Computed values

formula & case & method & minimum bond length from adsorbed-species nitrogen to surface ruthenium [Å] & N–H bond length in the adsorbate [Å] \\
\hline
NH2 adsorbed on Ru(10-15) precovered with 1.8 (EtCp) per nm² & 1.69 nm² cell & rev-vdW-DF2 & 2.09 & 1.02 \\